Computed values

According to optB86b-vdW, the (010) surface of Mg8Ag2In (space group Imm2) (21.3 Å film) (remark: doubtful) has a work function φ of 3.84 eV.
At the DFT-r2SCAN level, a (001)-oriented Hf₂CrN₃ surface (space group I4/mmm, no. 139) (13.1 Å thick film) shows a work function φ of 2.08 eV.
According to DFT-PBEsol, the (110) surface of V5Mo4 (space group I4/mmm) (6.4 Å film) has a work function φ of 4.83 eV.
At the DFT-r2SCAN level, a (100)-oriented Cd₂SeTe surface (space group P4/nmm, no. 129) (6.2 Å thick film) shows a work function φ of 4.91 eV.
According to DFT (LDA), a (110)-oriented Mn₃Pt₂Ni₅ surface (space group Pmmm, no. 47) (4.2 Å thick film) has a work function φ of 4.94 eV.
According to DFT-PBEsol, the (110) surface of Mg2PtSn (space group P4/mmm) (6.6 Å film) has a work function φ of 4.11 eV.
At the DFT-PBEsol level, a (100)-oriented Ru₃Al₂B₂ surface (space group Cmmm, no. 65) (4.5 Å thick film) shows a work function φ of 4.62 eV.
According to DFT-HSE06, the (100) surface of Mg2ZnN2 (space group I4/mmm) (4.7 Å film) has a work function φ of 3.83 eV.